## V_O + H near the interface of a-HfO2 on a-InGaZn4O7, a-InGaZn4O7 side of interface 1, d = 1.8 Å
hybrid DFT (HSE06) results
remark: one site in one model; one charge is only metastable; the glass itself may hold the carrier; the passivant doesn't stay bonded at the defect; includes a wider rearrangement of the stack; this method missed its lab check
transition level above valence band of amorphous InGaZn4O7 (+3/+2): 2.86 eV
transition level above valence band of amorphous InGaZn4O7 (+3/+1): 2.69 eV
transition level above valence band of amorphous InGaZn4O7 (+2/+1): 2.52 eV

## Zn on Al's site near the interface of amorphous Al2O3 on amorphous InGaZn4O7, 5.2 Å into the amorphous Al2O3 from interface 1, at a site bonded to 4 O
hybrid DFT (HSE06) results
remark: one site in one model; the glass itself may hold the carrier; this method missed its lab check
transition level above valence band of amorphous InGaZn4O7 (+1/-1): 0.97 eV
transition level below conduction band of amorphous InGaZn4O7 (+1/-1): 1.50 eV
transition level above valence band of amorphous Al2O3 (+1/-1): 1.12 eV
transition level below conduction band of amorphous Al2O3 (+1/-1): 4.32 eV